Calculated properties

TaPt2Se4STe [Cm]
functional: DFT-LDA
remark: doubtful: it includes the strain energy of another functional's geometry
energy relative to the composition-weighted average of TaPt2Se5Te and TaPt2S5Te in their Cm forms: 1.552 meV atom⁻¹